DFT results

Pb$_{7}$SnS$_{6}$Se$_{2}$ (P2/m), neutral selenium vacancy, 32-atom cell
functional: r2SCAN
mean outward shift of the defect site's first shell of neighbours: -0.134 Å
largest shift of a host atom: 0.321 Å

Au$_{4}$Cu (C2/m), neutral copper vacancy, 30-atom cell
functional: r2SCAN
mean outward shift of the defect site's first shell of neighbours: -0.013 Å
largest shift of a host atom: 0.046 Å

ZrW$_{2}$MoS$_{8}$ (Cm), neutral tungsten vacancy, 24-atom cell
functional: r²SCAN+D3(BJ)
mean outward shift of the defect site's first shell of neighbours: 0.051 Å
largest shift of a host atom: 0.460 Å

Zr$_{3}$InN$_{2}$ (P6$_{3}$/mmc), neutral zirconium antisite on the indium site, 36-atom cell
functional: r2SCAN
mean outward shift of the defect site's first shell of neighbours: 0.004 Å
largest shift of a host atom: 0.029 Å

Ru$_{2}$Ni$_{3}$CuAl$_{6}$ (P4mm), neutral nickel antisite on the copper site, 48-atom cell
functional: r2SCAN
mean outward shift of the defect site's first shell of neighbours: -0.018 Å
largest shift of a host atom: 0.034 Å

UCu$_{2}$As$_{2}$ (P$\bar{3}$m1), neutral copper vacancy, 30-atom cell
functional: PBEsol
mean outward shift of the defect site's first shell of neighbours: -0.057 Å
largest shift of a host atom: 0.065 Å

Hf$_{3}$CN$_{2}$ (P$\bar{1}$), neutral nitrogen antisite on the carbon site, 24-atom cell
functional: r2SCAN
mean outward shift of the defect site's first shell of neighbours: 0.020 Å
largest shift of a host atom: 0.025 Å

Au$_{4}$Cu$_{3}$In (C2/m), neutral copper vacancy (next to 8 Au and 4 Cu), 32-atom cell
functional: r2SCAN
mean outward shift of the defect site's first shell of neighbours: -0.040 Å
largest shift of a host atom: 0.126 Å

ScNiNO (Pmmm), neutral oxygen vacancy, 32-atom cell
functional: r2SCAN
mean outward shift of the defect site's first shell of neighbours: -0.023 Å
largest shift of a host atom: 0.077 Å

TaNb$_{3}$P$_{4}$ (P1), neutral phosphorus vacancy (site 4 of 5), 32-atom cell
functional: r2SCAN
mean outward shift of the defect site's first shell of neighbours: 0.021 Å
largest shift of a host atom: 0.062 Å

VCoPt$_{14}$ (P4/mmm), neutral cobalt antisite on the platinum site (site 1 of 5), 32-atom cell
functional: r2SCAN
mean outward shift of the defect site's first shell of neighbours: -0.033 Å
largest shift of a host atom: 0.035 Å

GeBi$_{2}$Se$_{4}$ (R$\bar{3}$m), neutral germanium antisite on the bismuth site, under +0.8% of biaxial strain in the (0001) plane (on the ordered crystal's own axes), 28-atom cell
functional: PBEsol
mean outward shift of the defect site's first shell of neighbours: -0.224 Å
largest shift of a host atom: 0.281 Å

Mg$_{3}$Zn$_{4}$O$_{7}$ (Imm2), neutral oxygen vacancy (site 3 of 4), 28-atom cell
functional: r2SCAN
mean outward shift of the defect site's first shell of neighbours: -0.140 Å
largest shift of a host atom: 0.265 Å

ZrSc$_{3}$N$_{4}$ (Pm$\bar{3}$m), neutral zirconium vacancy, 32-atom cell
functional: r2SCAN
mean outward shift of the defect site's first shell of neighbours: 0.134 Å
largest shift of a host atom: 0.134 Å

Hf2Pt2Se5Te3 (Pm), neutral Pt vacancy (next to 3 Se and 3 Te), 24-atom cell
functional: r²SCAN+D3(BJ)
mean outward shift of the defect site's first shell of neighbours: -0.167 Å
largest shift of a host atom: 0.831 Å

Pb4SnZnTe6 (P1), neutral Pb vacancy (site 3 of 4), 36-atom cell
functional: PBEsol
mean outward shift of the defect site's first shell of neighbours: -0.023 Å
largest shift of a host atom: 0.864 Å

La2Sb (P4/nmm), neutral La vacancy (5-fold site), 24-atom cell
functional: r2SCAN
mean outward shift of the defect site's first shell of neighbours: 0.083 Å
largest shift of a host atom: 0.102 Å

Ta$_{2}$Rh$_{3}$Ni$_{3}$ (Pmmm), neutral nickel antisite on the rhodium site (site 1 of 3), 32-atom cell
functional: PBEsol
mean outward shift of the defect site's first shell of neighbours: -0.030 Å
largest shift of a host atom: 0.043 Å

Ti$_{12}$PtIn$_{3}$ (P4/mmm), neutral titanium vacancy (site 4 of 5), 32-atom cell
functional: r2SCAN
mean outward shift of the defect site's first shell of neighbours: -0.065 Å
largest shift of a host atom: 0.408 Å

Hf$_{2}$TaSe$_{3}$Te$_{3}$ (P3m1), neutral tellurium vacancy (site 1 of 3), 36-atom cell
functional: r²SCAN+D3(BJ)
mean outward shift of the defect site's first shell of neighbours: -0.053 Å
largest shift of a host atom: 0.080 Å

ZrTi$_{2}$VN$_{4}$ (F222), neutral titanium vacancy (site 2 of 2), 32-atom cell
functional: r2SCAN
mean outward shift of the defect site's first shell of neighbours: 0.124 Å
largest shift of a host atom: 0.173 Å

strontium iron niobate (P2$_{1}$/c), neutral niobium vacancy, 40-atom cell
functional: r2SCAN
remark: not the ground state
mean outward shift of the defect site's first shell of neighbours: 0.202 Å
largest shift of a host atom: 0.347 Å

Hf$_{4}$SnGe (P4/mcc), neutral hafnium vacancy, 24-atom cell
functional: r2SCAN
mean outward shift of the defect site's first shell of neighbours: -0.171 Å
largest shift of a host atom: 0.278 Å

Sn12GeSiO16 (P3m1), neutral O vacancy (site 6 of 8), 30-atom cell
functional: r2SCAN
mean outward shift of the defect site's first shell of neighbours: -0.174 Å
largest shift of a host atom: 0.177 Å

PtPd$_{6}$Au$_{2}$ (C2/m), neutral gold vacancy, 36-atom cell
functional: r2SCAN
mean outward shift of the defect site's first shell of neighbours: -0.055 Å
largest shift of a host atom: 0.109 Å

Mg$_{6}$Bi$_{2}$N (Fm$\bar{3}$m), neutral magnesium antisite on the bismuth site, 36-atom cell
functional: r2SCAN
mean outward shift of the defect site's first shell of neighbours: -0.110 Å
largest shift of a host atom: 0.110 Å

MgHfAl$_{2}$ (P4/mmm), neutral aluminum vacancy, 32-atom cell
functional: r2SCAN
mean outward shift of the defect site's first shell of neighbours: -0.012 Å
largest shift of a host atom: 0.130 Å

Ca$_{3}$LaSn$_{12}$ (P4/mmm), neutral tin vacancy (site 3 of 5), 32-atom cell
functional: r2SCAN
mean outward shift of the defect site's first shell of neighbours: -0.045 Å
largest shift of a host atom: 0.227 Å

Na$_{4}$LiI$_{5}$ (R$\bar{3}$m), neutral iodine vacancy (site 3 of 3), 30-atom cell
functional: HSE06
mean outward shift of the defect site's first shell of neighbours: -0.020 Å
largest shift of a host atom: 0.179 Å

Nb$_{2}$Cr$_{3}$Al (R$\bar{3}$m), neutral niobium vacancy, 24-atom cell
functional: r2SCAN
mean outward shift of the defect site's first shell of neighbours: -0.003 Å
largest shift of a host atom: 0.040 Å

LaTiGe$_{3}$ (P6$_{3}$/mmc), neutral lanthanum vacancy, 30-atom cell
functional: r2SCAN
mean outward shift of the defect site's first shell of neighbours: -0.114 Å
largest shift of a host atom: 0.146 Å

Y$_{5}$Co$_{2}$Pt (Fmmm), neutral platinum antisite on the cobalt site, 32-atom cell
functional: r2SCAN
mean outward shift of the defect site's first shell of neighbours: 0.166 Å
largest shift of a host atom: 0.166 Å